Computed values

Calculations on In on Sn's site next to N on O's site in rutile SnO2 (P42/mnm) (charge +3, spin 1/2, about C1 symmetry, nucleus: Sn with 6 O at 2.02 to 2.35 Å, 3.38 Å from the atom with the most spin) with r2SCAN on HSE06 geometries (remark: the isotropic part lacks core polarization) yield a Fermi contact term of the ¹¹⁹Sn hyperfine interaction of -55.5 MHz and a ¹¹⁹Sn dipolar hyperfine coupling T (A∥ = a_iso + 2T) of -2.62 MHz.